InTeI (space group Pmmn)
functional: optB86b-vdW
total magnetic moment per atom: 0.0 μB/atom